Simulation summary

K<sub>3</sub>AgSn<sub>3</sub>Se<sub>8</sub> (P4/nbm, tetragonal) by r²SCAN+rVV10 -> effective mass of conduction electrons within the a–b plane 0.78 m₀, effective electron mass in the c direction 0.37 m₀
Tl<sub>2</sub>CuPSe<sub>4</sub> (I-4, tetragonal) by r²SCAN+rVV10 -> effective mass of conduction electrons within the a–b plane 0.48 m₀, effective electron mass in the c direction 0.46 m₀